Relaxed structures from a DFT study of P on B's site at the As core of the 30° Shockley partial in BAs (F-43m)

They can include metastable forms and reference structures, such as a clean host or a free molecule. Learned potentials proposed many of the starting structures, and made any amorphous part.

The defect in the dipole's cell (As288B287P, charge -1, net moment 1 μB), relaxed in r2SCAN:
576
Lattice="18.0959 -16.6167 0.8433 17.1672 16.6167 -0.6945 0 0 13.5337" pbc="T T T"
As 10.562 7.954 -0.266
B 12.534 8.639 -0.168
B 24.263 8.657 -0.217
B 14.584 3.105 -0.061
As 14.533 5.178 -0.115
As 20.403 5.183 -0.094
B 16.488 5.867 -0.092
B 22.341 5.885 -0.139
As 16.467 7.938 -0.103
As 22.324 7.949 -0.148
B 18.422 8.626 -0.098
As 12.546 10.721 -0.145
As 18.423 10.696 -0.072
B 14.521 11.399 -0.081
B 20.374 11.383 -0.091
As 18.515 2.416 -0.023
B 20.449 3.114 -0.048
As 20.386 13.45 -0.026
As 14.564 13.473 -0.011
B 16.536 14.166 0.018
As 10.86 -0.381 0.113
B 12.776 0.331 0.065
B 18.601 0.343 0.063
B 10.941 -2.453 0.224
B 22.657 -2.408 0.222
As 9.033 -3.188 0.339
As 24.712 -5.857 0.381
B 9.045 -5.24 0.372
As 26.686 -3.019 0.423
As 7.095 -5.909 0.492
B 26.683 -5.132 0.473
B 5.147 -2.472 0.652
B 28.704 -2.375 0.777
B 3.246 0.361 0.882
As 5.062 -0.42 1.039
As 34.749 -0.356 0.99
B 32.839 0.353 1.028
As 3.533 2.431 1.032
B 5.554 3.101 1.136
As 28.848 -0.295 1.159
As 5.599 5.188 1.177
B 29.113 3.186 1.297
As 29.14 5.235 1.322
B 7.591 5.849 1.325
B 25.254 5.922 1.44
As 25.242 7.973 1.444
B 9.57 8.66 1.392
As 9.652 2.365 1.503
As 27.18 2.524 1.486
As 11.571 5.17 1.497
As 23.325 5.201 1.539
As 13.52 7.945 1.541
As 21.439 2.424 1.643
B 11.612 3.092 1.563
B 23.362 3.133 1.581
As 17.475 5.176 1.609
B 13.534 5.867 1.558
B 19.421 5.868 1.598
As 19.399 7.935 1.588
B 15.484 8.63 1.585
B 21.345 8.627 1.558
As 15.492 10.705 1.612
As 21.343 10.689 1.58
B 17.453 11.393 1.632
As 7.963 -0.487 1.744
B 21.536 0.351 1.726
As 15.581 2.412 1.656
B 17.524 3.106 1.656
As 17.484 13.466 1.7
B 19.435 14.165 1.694
As 13.747 -0.357 1.782
As 19.606 -0.348 1.757
As 25.397 -0.294 1.752
B 9.826 0.309 1.77
B 15.679 0.341 1.757
As 15.785 -14.173 1.861
B 17.744 -13.474 1.856
As 17.797 -11.403 1.912
B 19.761 -10.714 1.934
B 15.868 -7.943 1.943
As 15.853 -5.876 1.927
B 17.8 -5.185 1.919
As 11.907 -3.13 1.924
As 17.756 -3.114 1.866
B 13.837 -2.428 1.868
B 19.701 -2.421 1.866
B 13.915 -10.696 1.958
As 13.922 -8.634 1.971
As 19.781 -8.64 1.953
B 21.746 -7.954 1.997
As 21.74 -5.874 1.974
B 11.946 -5.198 1.972
B 23.702 -5.175 2.037
As 23.669 -3.094 1.964
B 8.041 -2.504 2.043
B 25.619 -2.358 2.022
As 25.699 -8.665 2.143
B 10.023 -7.96 2.061
As 10.009 -5.902 2.057
As 27.678 -5.856 2.21
B 6.12 -5.247 2.217
B 27.164 0.572 2.174
As 6.128 -3.197 2.266
B 29.663 -5.194 2.379
As 29.701 -3.113 2.454
B 31.703 -2.441 2.533
As 2.313 -0.356 2.555
B 6.291 0.321 2.581
B 0.411 0.351 2.585
As 31.891 -0.355 2.706
B 30.018 0.349 2.781
As 6.54 2.385 2.828
As 30.077 2.452 2.929
B 28.169 5.931 3.029
B 8.575 3.026 3.102
B 26.208 3.292 3.137
As 8.58 5.134 3.064
As 26.209 5.296 3.128
As 10.555 7.949 3.12
B 10.557 5.852 3.153
B 22.346 5.879 3.243
As 22.325 7.941 3.235
B 12.529 8.637 3.219
B 24.27 8.634 3.169
As 12.541 10.722 3.243
As 12.623 2.399 3.299
As 24.327 2.461 3.276
B 14.576 3.102 3.323
B 20.454 3.11 3.333
As 14.529 5.175 3.269
As 20.407 5.179 3.288
B 16.485 5.865 3.291
As 16.467 7.938 3.28
B 18.422 8.627 3.285
As 18.427 10.699 3.31
B 14.517 11.399 3.308
B 20.379 11.389 3.291
B 18.617 0.343 3.439
B 24.362 0.37 3.389
As 18.52 2.414 3.358
As 14.555 13.474 3.382
As 20.408 13.462 3.351
B 16.525 14.167 3.411
As 18.688 -14.177 3.541
B 16.764 -2.423 3.543
As 10.789 -0.38 3.508
As 16.683 -0.35 3.455
As 22.481 -0.336 3.455
B 12.732 0.328 3.456
B 14.844 -13.464 3.579
B 20.67 -13.476 3.572
As 14.88 -11.396 3.629
As 20.73 -11.405 3.63
B 16.831 -10.707 3.613
As 16.845 -8.636 3.631
B 18.799 -7.948 3.638
As 18.788 -5.876 3.621
B 14.871 -5.187 3.615
B 20.742 -5.187 3.645
As 14.827 -3.118 3.563
As 20.699 -3.115 3.584
B 10.914 -2.448 3.614
B 22.644 -2.407 3.609
B 22.71 -10.725 3.698
As 11.003 -8.639 3.731
As 22.735 -8.642 3.708
B 12.946 -7.944 3.671
As 12.93 -5.882 3.654
As 8.995 -3.152 3.749
B 24.71 -7.955 3.8
As 24.714 -5.858 3.764
B 9.03 -5.22 3.768
As 26.7 -3.032 3.8
As 7.094 -5.927 3.879
B 26.689 -5.139 3.854
B 5.192 -2.47 4.008
B 27.224 0.568 3.998
B 28.731 -2.391 4.14
As 5.29 -0.383 4.204
B 3.37 0.342 4.227
As 34.714 -0.355 4.409
As 28.978 -0.318 4.42
B 32.802 0.352 4.449
As 3.547 2.428 4.408
B 5.549 3.114 4.495
B 29.132 3.194 4.644
As 5.596 5.189 4.558
As 27.211 2.517 4.716
As 29.146 5.239 4.689
B 7.584 5.852 4.709
As 25.243 7.966 4.848
B 9.567 8.661 4.778
As 9.623 2.347 4.883
B 11.596 3.079 4.944
As 11.562 5.161 4.88
As 23.322 5.199 4.931
B 13.53 5.861 4.94
B 25.253 5.919 4.853
As 13.518 7.94 4.924
B 21.344 8.623 4.94
As 25.523 -0.278 5.012
As 15.583 2.412 5.034
As 21.435 2.423 5.034
B 17.526 3.105 5.036
B 23.357 3.133 4.972
As 17.475 5.175 4.99
B 19.421 5.866 4.98
As 19.399 7.934 4.97
B 15.484 8.627 4.967
As 15.495 10.702 4.994
As 21.341 10.685 4.963
B 17.457 11.392 5.013
As 13.76 -0.359 5.146
B 15.689 0.34 5.127
B 21.519 0.35 5.132
As 17.496 13.465 5.078
B 19.453 14.163 5.07
B 17.737 -13.472 5.248
As 17.757 -3.116 5.248
B 13.84 -2.432 5.246
As 19.599 -0.349 5.154
B 9.784 0.293 5.202
As 15.776 -14.173 5.255
As 17.793 -11.401 5.3
B 13.919 -10.694 5.335
B 19.758 -10.71 5.321
As 19.78 -8.636 5.338
B 15.87 -7.944 5.325
As 15.855 -5.877 5.307
B 17.801 -5.186 5.301
As 11.911 -3.137 5.298
As 23.681 -3.082 5.343
B 19.699 -2.422 5.251
As 13.924 -8.633 5.35
B 10.027 -7.975 5.44
B 21.747 -7.949 5.383
As 10.017 -5.924 5.429
As 21.743 -5.869 5.358
B 11.949 -5.205 5.351
B 23.709 -5.168 5.418
B 25.644 -2.344 5.385
As 25.697 -8.665 5.527
B 8.043 -2.54 5.51
As 27.674 -5.854 5.597
B 6.116 -5.253 5.6
As 6.121 -3.203 5.652
B 29.655 -5.188 5.769
As 29.687 -3.102 5.851
B 31.681 -2.433 5.926
As 8.052 -0.55 5.932
As 2.382 -0.359 5.897
B 0.471 0.349 5.94
B 6.238 0.327 5.895
As 31.787 -0.341 6.123
B 29.842 0.385 6.205
As 6.529 2.386 6.188
As 30.026 2.467 6.32
As 8.578 5.132 6.447
B 28.178 5.906 6.409
B 8.572 3.025 6.482
B 26.269 3.119 6.51
As 26.244 5.202 6.505
B 10.556 5.85 6.535
As 10.555 7.947 6.502
B 22.34 5.879 6.627
As 22.322 7.94 6.618
B 12.53 8.634 6.599
B 24.262 8.64 6.55
As 12.544 10.718 6.622
B 24.512 0.382 6.738
As 12.635 2.398 6.675
As 18.517 2.414 6.74
As 24.349 2.443 6.652
B 14.584 3.104 6.703
B 20.449 3.112 6.717
As 14.532 5.176 6.65
As 20.403 5.18 6.672
B 16.488 5.866 6.674
As 16.467 7.938 6.663
B 18.422 8.626 6.668
As 18.426 10.697 6.694
B 14.52 11.398 6.686
B 20.378 11.384 6.674
As 20.403 13.456 6.735
As 16.685 -0.352 6.833
As 22.561 -0.337 6.817
B 12.8 0.327 6.83
B 18.607 0.342 6.821
As 14.564 13.473 6.756
B 16.536 14.167 6.784
As 18.703 -14.177 6.919
B 20.679 -13.479 6.949
As 14.833 -3.123 6.941
B 16.767 -2.425 6.923
As 10.89 -0.385 6.881
B 14.82 -13.469 6.968
As 14.87 -11.397 7.015
As 20.734 -11.407 7.011
B 16.825 -10.708 6.999
As 16.842 -8.636 7.016
B 18.799 -7.947 7.024
As 12.933 -5.892 7.034
As 18.789 -5.874 7.005
B 14.873 -5.192 6.996
B 20.745 -5.185 7.029
As 20.705 -3.11 6.966
B 10.939 -2.469 6.998
B 22.657 -2.408 6.989
B 22.712 -10.726 7.078
As 11.005 -8.659 7.111
As 22.735 -8.643 7.092
B 12.947 -7.955 7.052
As 24.711 -5.856 7.149
As 9.045 -3.268 7.126
B 24.708 -7.954 7.185
B 9.057 -5.295 7.151
B 26.682 -5.131 7.24
As 26.685 -3.018 7.19
As 7.096 -5.935 7.259
B 5.181 -2.474 7.38
B 28.703 -2.374 7.545
As 5.231 -0.374 7.531
B 3.338 0.345 7.616
As 34.752 -0.355 7.756
B 32.84 0.354 7.797
As 3.545 2.428 7.792
As 28.845 -0.294 7.928
B 5.554 3.105 7.873
As 5.598 5.182 7.939
B 29.112 3.187 8.064
As 29.139 5.235 8.088
B 7.585 5.849 8.092
B 25.254 5.915 8.208
As 25.245 7.962 8.212
B 9.568 8.659 8.159
As 9.656 2.354 8.259
As 27.179 2.524 8.254
B 11.618 3.087 8.324
B 23.361 3.13 8.348
As 11.571 5.166 8.26
As 23.324 5.197 8.306
B 13.535 5.866 8.323
As 13.52 7.944 8.307
B 21.345 8.622 8.324
As 21.343 10.682 8.345
As 15.591 2.413 8.417
As 21.438 2.423 8.41
B 17.53 3.107 8.42
As 17.478 5.177 8.374
B 19.422 5.867 8.364
As 19.4 7.934 8.354
B 15.485 8.63 8.351
As 15.493 10.705 8.378
B 17.456 11.393 8.397
As 13.805 -0.361 8.525
As 19.606 -0.349 8.521
As 25.395 -0.293 8.52
B 15.716 0.341 8.509
B 21.536 0.35 8.492
As 17.491 13.467 8.461
B 19.447 14.16 8.453
As 15.785 -14.172 8.629
B 17.745 -13.473 8.625
As 17.758 -3.114 8.631
B 13.861 -2.435 8.626
B 19.701 -2.421 8.632
B 9.925 0.307 8.563
As 17.796 -11.402 8.681
B 13.915 -10.696 8.725
B 19.761 -10.715 8.703
As 13.922 -8.635 8.737
As 19.78 -8.64 8.722
B 15.868 -7.944 8.71
As 15.854 -5.876 8.692
As 21.74 -5.874 8.744
B 11.96 -5.218 8.733
B 17.801 -5.185 8.685
As 11.938 -3.15 8.678
As 23.667 -3.094 8.732
B 10.037 -7.998 8.823
B 21.746 -7.954 8.768
As 10.036 -5.961 8.814
B 23.701 -5.174 8.805
B 8.082 -2.619 8.834
B 25.618 -2.357 8.789
As 8.112 -0.589 8.805
As 25.698 -8.666 8.91
B 27.163 0.572 8.943
As 27.677 -5.856 8.976
B 6.121 -5.262 8.976
As 6.131 -3.215 9.014
B 29.663 -5.194 9.146
As 29.701 -3.113 9.221
B 6.286 0.304 9.195
B 31.703 -2.441 9.3
As 2.367 -0.363 9.288
B 0.449 0.348 9.331
As 31.892 -0.355 9.472
B 30.018 0.35 9.548
As 6.559 2.364 9.557
As 30.077 2.454 9.697
As 8.586 5.129 9.826
B 28.171 5.925 9.801
B 8.595 3.017 9.863
B 26.207 3.29 9.906
As 26.208 5.295 9.898
B 10.562 5.851 9.917
As 10.557 7.949 9.885
B 24.269 8.63 9.937
As 24.326 2.461 10.044
As 14.538 5.18 10.033
B 22.346 5.877 10.011
As 16.469 7.939 10.046
As 22.325 7.94 10.002
B 12.531 8.637 9.984
As 12.542 10.722 10.008
As 12.652 2.404 10.057
As 18.521 2.415 10.125
B 14.594 3.109 10.086
B 20.455 3.11 10.1
As 20.407 5.18 10.056
B 16.491 5.869 10.056
B 18.423 8.627 10.051
As 18.427 10.696 10.076
B 14.518 11.399 10.073
B 20.378 11.383 10.056
As 20.403 13.45 10.111
As 14.559 13.475 10.146
As 10.972 -0.38 10.238
As 16.692 -0.351 10.225
As 22.478 -0.336 10.224
B 12.854 0.335 10.193
B 18.622 0.343 10.208
B 24.36 0.37 10.157
B 16.531 14.166 10.173
As 18.699 -14.179 10.306
B 14.844 -13.463 10.347
B 20.682 -13.485 10.336
As 14.836 -3.12 10.331
B 16.771 -2.423 10.31
As 14.879 -11.395 10.398
As 20.735 -11.411 10.397
B 16.83 -10.706 10.381
As 16.843 -8.636 10.4
B 12.949 -7.949 10.44
B 18.798 -7.947 10.407
As 12.937 -5.888 10.424
As 18.786 -5.875 10.389
B 14.875 -5.188 10.383
B 20.741 -5.187 10.413
As 20.697 -3.114 10.353
B 10.966 -2.471 10.364
B 22.642 -2.407 10.377
B 22.715 -10.738 10.462
As 11.008 -8.649 10.505
As 22.737 -8.649 10.478
As 24.713 -5.858 10.531
B 9.068 -5.312 10.519
As 9.073 -3.288 10.481
B 24.71 -7.956 10.568
As 7.1 -5.93 10.645
B 26.688 -5.139 10.62
As 26.7 -3.033 10.567
B 5.184 -2.494 10.736
As 5.264 -0.423 10.845
B 27.223 0.568 10.767
B 28.731 -2.392 10.906
B 3.373 0.334 10.992
As 34.734 -0.356 11.162
As 28.978 -0.318 11.187
B 32.815 0.351 11.207
As 3.558 2.415 11.177
B 5.572 3.065 11.252
As 5.609 5.168 11.325
B 29.131 3.195 11.414
As 8.262 -0.612 11.519
As 27.211 2.517 11.485
As 29.146 5.24 11.462
B 7.594 5.847 11.473
B 9.569 8.66 11.543
As 9.676 2.352 11.638
As 11.578 5.171 11.642
B 25.252 5.921 11.622
As 25.243 7.969 11.619
B 11.627 3.094 11.706
B 23.356 3.134 11.74
As 23.322 5.2 11.699
B 13.54 5.868 11.705
B 19.424 5.87 11.747
As 13.523 7.945 11.69
As 19.402 7.939 11.737
B 15.487 8.63 11.734
B 21.349 8.632 11.707
As 21.348 10.699 11.729
As 25.522 -0.279 11.779
As 15.589 2.414 11.804
As 21.434 2.424 11.803
B 17.53 3.108 11.805
As 17.478 5.179 11.758
As 15.496 10.703 11.76
B 17.458 11.391 11.779
As 17.495 13.464 11.843
B 19.452 14.156 11.835
As 13.783 -0.357 11.927
As 19.595 -0.348 11.927
B 9.989 0.301 11.893
B 15.703 0.342 11.905
B 21.517 0.35 11.902
As 15.78 -14.174 12.019
B 17.742 -13.475 12.012
As 17.755 -3.114 12.019
B 13.853 -2.431 12.015
B 19.698 -2.421 12.021
As 17.795 -11.403 12.065
B 13.918 -10.693 12.105
B 19.76 -10.714 12.086
As 13.923 -8.632 12.122
As 19.781 -8.638 12.104
B 21.748 -7.952 12.149
B 15.869 -7.942 12.094
As 15.854 -5.875 12.079
As 21.743 -5.87 12.125
B 11.955 -5.208 12.121
B 17.8 -5.184 12.07
As 11.927 -3.139 12.069
As 23.681 -3.082 12.11
B 10.031 -7.981 12.218
As 10.026 -5.937 12.21
B 23.708 -5.168 12.185
B 8.111 -2.556 12.158
B 25.644 -2.345 12.152
As 25.699 -8.667 12.292
As 27.675 -5.854 12.363
B 6.125 -5.219 12.366
As 6.143 -3.147 12.404
B 29.657 -5.188 12.535
As 29.689 -3.102 12.616
B 31.684 -2.434 12.691
As 2.38 -0.369 12.663
B 0.471 0.346 12.702
As 31.794 -0.342 12.884
P 6.576 0.139 12.87
B 29.848 0.384 12.969
As 6.606 2.479 12.999
As 30.028 2.466 13.087
As 8.601 5.149 13.21
B 28.177 5.911 13.184
B 8.636 3.045 13.256
B 26.269 3.121 13.277
As 26.243 5.204 13.274
B 10.573 5.861 13.301
As 12.635 2.403 13.447
As 24.349 2.443 13.42
B 24.512 0.383 13.505
As 16.675 -0.35 13.616
As 22.561 -0.336 13.585
As 18.705 -14.18 13.685
B 14.821 -13.47 13.733
B 20.682 -13.483 13.714
As 14.827 -3.118 13.719
As 20.704 -3.109 13.734
B 16.763 -2.423 13.696
As 14.871 -11.398 13.782
As 20.736 -11.41 13.776
B 16.826 -10.709 13.765
B 22.716 -10.737 13.843
As 16.843 -8.637 13.783
B 12.945 -7.95 13.825
B 18.799 -7.947 13.79
As 12.929 -5.885 13.81
As 18.789 -5.874 13.772
B 14.87 -5.188 13.768
B 20.745 -5.184 13.795
As 11.002 -8.651 13.891
As 22.738 -8.648 13.856
B 24.71 -7.957 13.95
